First-principles data

LAK gives CGe2Si6Sn3 (space group Cm, No. 8) (remark: doubtful: it includes the strain energy of another functional's geometry) an energy of mixing from Si2GeSn and Si2CSn in the Cm structure of 124.3 meV/atom.